Compound & Space group & System & Functional & Remark & Result \\
\hline
RhNiAl2 & P4/mmm & - & LDA & - & DOS near E_F (about ±0.2 eV) 0.417 states/eV per atom; Fermi velocity averaged over the Fermi surface 4.825 10⁵ m/s \\
WC & P63mc & on the lattice of WN & SCAN & doubtful & DOS near E_F (about ±0.2 eV) 0.201 states/eV per atom; Fermi velocity averaged over the Fermi surface 4.065 10⁵ m/s \\
TiAuCu2 & P4/mmm & -3% biaxial strain in the (001) plane & LDA & - & DOS near E_F (about ±0.2 eV) 0.946 states/eV per atom; highest spin magnetic moment among all atomic sites 0.000 Bohr magnetons \\
hexagonal WO3 & P6/mmm & -3% biaxial strain in the (10-10) plane, other dimensions held & PBEsol & - & elastic strain energy 50.59 meV atom⁻¹; average in-plane stress (tensile positive) -18.29 GPa \\